Task: estimate the r2SCAN + SOC result for positive charge carriers (holes) in CuInTeS (Cc) (remark: The undoped crystal's own electrons and holes change the coefficient by 10 μV/K or more up to 10¹⁸ per cm³ at 600 K and up to 10¹⁹ at 900 K, and the second set's often at heavier doping and lower temperature too. Those values, of which some even have their sign reversed, hang on the gap, and on giving electrons and holes the same relaxation time. r2SCAN usually makes a gap too narrow. HSE06 gives these bands a gap of 1.00 eV).
Answer: Seebeck coefficient (1e+18 cm⁻³ doping, 600 K) 314 uV/K, Seebeck coefficient (1e+19 cm⁻³ doping, 600 K) 439 uV/K, Seebeck coefficient (1e+20 cm⁻³ doping, 600 K) 259 uV/K and Seebeck coefficient (1e+21 cm⁻³ doping, 600 K) 117 uV/K

Task: estimate the r2SCAN + SOC result for positive charge carriers (holes) in thallium hexafluoroantimonate (R3̄m).
Answer: Seebeck coefficient (1e+18 cm⁻³ doping, 600 K) 808 uV/K, Seebeck coefficient (1e+19 cm⁻³ doping, 600 K) 610 uV/K, Seebeck coefficient (1e+20 cm⁻³ doping, 600 K) 411 uV/K and Seebeck coefficient (1e+21 cm⁻³ doping, 600 K) 211 uV/K